| crystal | symmetry | method | result |
|---|---|---|---|
| C<sub>18</sub>H<sub>13</sub>Br | P-1 | r²SCAN+rVV10 | elastic tensor component C<sub>24</sub> -2.3 GPa; elastic tensor component C<sub>25</sub> 0.0 GPa; elastic tensor component C<sub>26</sub> 0.0 GPa; elastic tensor component C<sub>34</sub> 1.1 GPa; elastic tensor component C<sub>35</sub> 2.4 GPa; elastic tensor component C<sub>36</sub> 2.1 GPa |
| Sr<sub>2</sub>Au<sub>6</sub>AlSi | R-3m | DFT-r2SCAN | elastic tensor component C<sub>11</sub> 124 GPa; elastic tensor component C<sub>12</sub> 64.7 GPa; elastic tensor component C<sub>13</sub> 69.2 GPa; elastic tensor component C<sub>33</sub> 101 GPa; elastic tensor component C<sub>44</sub> 20.3 GPa; elastic tensor component C<sub>14</sub> -9.1 GPa |